Formula; Symmetry; Case; Functional; Surface formation energy [J m⁻²]
ordered Zr0.5Ti0.5Mn2; R3m, No. 160; (12-32) surface plane; r²SCAN; 2.01